{"compound": "1T-platinum diselenide", "space_group": "P-3m1, #164", "method": "r2SCAN+rVV10", "F_vib(50 K) [meV atom⁻¹]": 30, "F_vib(100 K) [meV atom⁻¹]": 27, "F_vib(200 K) [meV atom⁻¹]": 8, "F_vib(298 K) [meV atom⁻¹]": -22, "F_vib(600 K) [meV atom⁻¹]": -155, "F_vib(1000 K) [meV atom⁻¹]": -392}